Calculated properties

HgS₃Se₃Zn₅ [P3m1, #156] by PBEsol+D3 → directional harmonic mean hole mass ⟨1/m_h*⟩⁻¹ 0.327 mₑ